First-principles data

Task: estimate the HSE06 on r2SCAN geometries result for an O atom (bonded to 4 Ga; 3.21 Å from the defect) at an O vacancy holding one H (charge -1; as H on metal; the missing O was bonded to 3 Ga; nearest metals Ga at 1.8 Å, Ga at 2.0 Å, Ga at 2.3 Å, In at 2.8 Å and Ga at 2.9 Å) in amorphous In-Ga-Zn oxide (In:Ga:Zn = 1:4:1) (remark: such values missed their lab check; a learned potential made the glass; metals trap two of the electrons, and in HSE06 such forms are almost never as stable as charge +1; includes a lasting rearrangement of the glass).
Answer: quadrupole coupling C_Q of ¹⁷O -2.54 MHz

Task: estimate the LAK on r2SCAN geometries result for an O atom (bonded to 4 In and 1 Ga at 1.93 to 2.56 Å) in amorphous In-Ga oxide (In:Ga = 2:1) (defect-free, quenched sample 2) (remark: such values missed their lab check; a learned potential made the glass; the sign means little, as η is near 1).
Answer: quadrupole coupling C_Q of ¹⁷O -0.74 MHz

Task: estimate the HSE06 on r2SCAN geometries result for an O atom (bonded to 2 In and 2 Ga; 2.88 Å from the defect) at an O vacancy (charge 0; the missing O was bonded to 3 In; nearest metals In at 1.7 Å, In at 1.9 Å, In at 2.6 Å, Ga at 3.4 Å and Ga at 3.5 Å) in amorphous In-Ga oxide (In:Ga = 1:1) (remark: such values missed their lab check; a learned potential made the glass).
Answer: quadrupole coupling C_Q of ¹⁷O 3.24 MHz

Task: estimate the DFT-r2SCAN result for an O atom (bonded to 2 In, 1 Ga and 1 Zn at 1.94 to 2.23 Å) in amorphous In-Ga-Zn oxide (In:Ga:Zn = 2:1:1) (defect-free, quenched sample 4) (remark: such values missed their lab check; a learned potential made the glass).
Answer: quadrupole coupling C_Q of ¹⁷O 1.96 MHz and field-gradient asymmetry η 0.50